Calculated properties

## bixbyite indium sesquioxide, C-for-O substitution, charge +3, spin 1/2, about C1 symmetry, nucleus: In with 5 O at 2.04 to 2.33 Å, 3.8 Å from the atom with the most spin
r2SCAN on HSE06 geometries results
remark: this charge is never the stable one; the isotropic part lacks core polarization
¹¹⁵In isotropic hyperfine constant: 204 MHz
anisotropic ¹¹⁵In hyperfine interaction constant b (A∥ = a + 2b): 4.59 MHz

## zinc blende indium(III) phosphide, C-for-P substitution paired with a Cd-for-In substitution, charge -1, spin 1/2, about C3v symmetry, nucleus: In with 4 P at 2.55 to 2.56 Å, 4.68 Å from the atom with the most spin, mean of 3 alike
DFT-HSE06 results
remark: the isotropic part lacks core polarization
¹¹⁵In isotropic hyperfine constant: -14.9 MHz
anisotropic ¹¹⁵In hyperfine interaction constant b (A∥ = a + 2b): -0.37 MHz